Simulation summary

- YTaO4 (yttrium tantalate) (P-4m2, No. 115): DFT-LDA (remark: doubtful) hole mass (harmonic mean over directions) 1.458 m_e
- Mo4Se5S3 (Cm, No. 8), uniaxial strain ∥ [010]: +1%, transverse dimensions constant: rev-vdW-DF2 hole mass (harmonic mean over directions) 0.896 m_e, energy relative to the unstrained cell 1.013 meV/atom, uniaxial stress, positive in tension 1.841 GPa
- Sc3InN4 (Cmmm, No. 65), biaxially strained by +2.4% in the (001) plane: DFT (PBE) hole mass (harmonic mean over directions) 0.359 m_e, energy relative to the unstrained cell 16.79 meV/atom, mean in-plane stress, positive in tension 9.289 GPa
- HfZrGe2O8 (Pm): DFT (PBE) hole mass (harmonic mean over directions) 2.812 m_e
- ScBN2 (P3m1): r2SCAN meta-GGA hole mass (harmonic mean over directions) 0.688 m_e
- GeZr2O6 (C222): DFT (PBE) (remark: doubtful) hole mass (harmonic mean over directions) 3.211 m_e
- clinoenstatite-type magnesium metagermanate, at 6 GPa: rev-vdW-DF2 hole mass (harmonic mean over directions) 1.984 m_e
- Zn6SeTe5 (P3m1): DFT (PBE) hole mass (harmonic mean over directions) 0.228 m_e
- corundum-type Mg4Ta2O9, biaxially strained by +1.2% in the (11-20) plane: DFT (PBEsol) (remark: doubtful) hole mass (harmonic mean over directions) 1.231 m_e
- Cd2ZnSeTe2 (Imm2, No. 44), biaxially strained by +2% in the (100) plane: DFT-LDA (remark: doubtful: the gap is so narrow that the bands may be inverted) hole mass (harmonic mean over directions) 0.089 m_e
- IF3 (iodine trifluoride) (Cmc2_1, No. 36), +1.5% shear deformation between [001] and [010]: revTPSS hole mass (harmonic mean over directions) 1.458 m_e
- YAlPAs (Pmm2): PW91 hole mass (harmonic mean over directions) 0.825 m_e
- ZnGa2Se4 (zinc gallium selenide) (I-4, No. 82), fixed CdGa2Se4 cell: DFT (PBE) hole mass (harmonic mean over directions) 0.351 m_e
- MgCd2ZnSe4 (Amm2, No. 38): DFT (PBEsol) hole mass (harmonic mean over directions) 0.233 m_e, shear modulus (Hill average) 17.48 GPa, Young's modulus (Hill average) 47.30 GPa, Poisson's ratio (Hill average) 0.353, longitudinal speed of sound in a polycrystal 3.922 km/s
- Cu2InAlTe4 (I-4, No. 82): DFT (PBEsol) hole mass (harmonic mean over directions) 0.141 m_e
- Sn3ZnO4, sheet, +1.5% biaxial strain in its plane: DFT (PBE) hole mass (harmonic mean over directions) 3.521 m_e
- K5SnAs3 (P2_1/c, No. 14), biaxially strained by +1% in the (001) plane: DFT (PBEsol) (remark: doubtful) hole mass (harmonic mean over directions) 0.395 m_e
- InB2Sb2As (Imm2, No. 44): RPBE hole mass (harmonic mean over directions) 0.124 m_e
- cubic yttrium oxide: DFT (PBEsol) (remark: doubtful: two programs disagree under PBEsol) hole mass (harmonic mean over directions) 2.369 m_e
- Ge2SSe (P2_1/m, No. 11), uniaxially strained by -0.8% along [100]: DFT (PBE) hole mass (harmonic mean over directions) 0.442 m_e
- Ge5Si7 (Cm), -0.5% biaxial strain in the (001) plane: GFN1-xTB (tight binding) (remark: doubtful: the gap is so narrow that the bands may be inverted) hole mass (harmonic mean over directions) 0.215 m_e
- CSiO4 (F-43m, No. 216): r2SCAN meta-GGA (remark: doubtful) hole mass (harmonic mean over directions) 1.422 m_e
- LaScO3 (Pnma), on the lattice of LaLuO3: DFT (PBEsol) hole mass (harmonic mean over directions) 1.527 m_e
- Ga2Al5As7 (C2, No. 5), ε_biax = +3% in the (100) plane, all other strains zero: DFT (PBE) hole mass (harmonic mean over directions) 0.155 m_e